r2SCAN0 gives BaK2S2 in #139 a calculated energy band gap of 3.86 eV.
HSEsol predicts that MgNb2Ni3 in #123 has a calculated energy band gap of 0.00 eV.
PBE0 predicts that orthorhombic indium vanadate has a calculated energy band gap of 5.41 eV.
RS-DDH predicts that Bi2CsRbS4 in #5 (shear strain of +1.2% between the [100] and [010] directions) has a calculated energy band gap of 3.18 eV.
HSE03+SOC gives CuHfPd3Zn in #160 a calculated energy band gap of 0.00 eV.
vdW-DF3-opt1 gives F8HfSn2 in #12 a calculated energy band gap of 3.88 eV.
TPSSh gives AlHgSbTe in #160 a calculated energy band gap of 0.83 eV.
LDA predicts that BaCa2O3 in #71 has a calculated energy band gap of 2.61 eV.
HSE12s predicts that Al3N7Sc4 in #160 has a calculated energy band gap of 1.50 eV.
r2SCAN+rVV10 predicts that RhSnSr in #129 (+3% uniaxial strain parallel to [110]) has a calculated energy band gap of 0.00 eV.
HSEsol predicts that FePt2 in C2/m has a calculated energy band gap of 0.00 eV.
When unstrained Cu2ZnSiS4 (orthorhombic, wurtzite-derived, Pmn21) is measured, the band gap is 3.04 eV. evGW0@r2SCAN gives orthorhombic copper zinc silicon sulfide (+0.75% uniaxial strain parallel to [001]) a calculated energy band gap of 2.45 eV.
HSE06 gives AuHf4N2S in #187 a calculated energy band gap of 0.00 eV.
r2SCAN+D3(BJ) gives zirconium germanate in #31 a calculated energy band gap of 2.66 eV.
PBE0 predicts that ordered CdSe0.5S0.5 in #115 ((2,2) superlattice) has a calculated energy band gap of 2.31 eV.
HSE06 gives half-Heusler TiPtGe in F-43m (+3% biaxial strain in the (110) plane) a calculated energy band gap of 1.31 eV.